Simulation summary

zinc-blende GaAs (F-43m), C on As's site next to Te on As's site, charge 0, atom: Te with 4 Ga at 2.67 to 2.76 Å, part of the defect / r2SCAN / ground-state partial charge on tellurium from Bader analysis -0.50 e
zinc blende CdTe (F-43m), substitutional Au impurity at the Cd site, charge -1, atom: Te with 1 Au at 2.75 Å and 3 Cd at 2.81 Å, 2.7 Å from the defect / r2SCAN / ground-state partial charge on tellurium from Bader analysis -0.43 e / Te Bader charge variation ΔQ with respect to the perfect lattice 0.17 e